Computed values

Q: What does HSE12 give for a sheet of InGa5Se2S4 in Cm (2 layers)?
A: The computed Eg (direct) is 2.837 eV.

Task: estimate the HISS result for Sr3BeN2O in P4/mmm.
Answer: computed Eg (direct) 2.681 eV and harmonic average of the effective mass of holes over crystal directions 0.725 m_0

Q: What does HISS give for the (110) facet of Rb3BAs2 in C2/c (19.5 Å thick layer)?
A: The computed Eg (direct) is 1.986 eV.

Task: estimate the hybrid DFT (HSE06) result for the (11-20) surface of ScBN2 in P3m1 (4.6 Å film).
Answer: computed Eg (direct) 2.223 eV

Q: What does HISS give for the (001) facet of aragonite CaCO3 in Pnma (15.9 Å thick layer)?
A: The computed Eg (direct) is 6.370 eV.

Task: estimate the HSE06+D3 result for a 2D sheet of Bi2SSe2 in R3m (3L).
Answer: computed Eg (direct) 0.855 eV

Q: What does HSE06+D3(BJ) give for a 2D sheet of Nb3TeI7 in P3m1 (2L)?
A: The computed Eg (direct) is 0.757 eV.

Task: estimate the hybrid DFT (HSE06) result for the (11-20) facet of In2AlNAs2 in P3m1 (7.9 Å thick layer).
Answer: computed Eg (direct) 1.163 eV

Task: estimate the hybrid DFT (HSE06) result for the (010) facet of K2BC3N3 in Fdd2 (13.3 Å thick layer).
Answer: computed Eg (direct) 3.190 eV

Task: estimate the HSE06+D3(BJ) result for a sheet of LaAt3 in Cmcm (1 layer).
Answer: computed Eg (direct) 2.602 eV and harmonic average of the effective mass of holes over crystal directions 0.407 m_0

Task: estimate the DFT (PBEsol) result for the (100) facet of thallium mercury tin telluride (Tl2HgSnTe4) in I-42m (16.8 Å thick layer).
Answer: computed Eg (direct) 0.496 eV

Task: estimate the HSEsol+SOC result for the (100) surface of PbSn2Te3 in Immm (9.0 Å film).
Answer: computed Eg (direct) 0.757 eV